Computed values

Crystal & Space group & System & Method & Remark & Conduction band minimum below the vacuum level [eV] \\
\hline
As2Br2ScV & #6 & nanosheet, layer count 1 & PBE+D3(BJ) & doubtful & 4.45 \\